Calculated properties

* Fe4TaHf [F-43m]: HSE bulk modulus B0 155 GPa
* PbCoO6At [P312]: PET-MAD-S 1.6 (machine-learned potential) (remark: without LO-TO splitting) highest phonon wavenumber at q = 0 (without LO–TO splitting) 578 cm^-1
* FeAl2 [Fd-3m], neutral Al vacancy (12-fold site), 24-atom cell: PBEsol+SOC N(E) within ~0.4 eV of EF 0.726 states/eV per atom
* Li3Y2La [P4/mmm]: r²SCAN mean atomic volume 27 Å^3/atom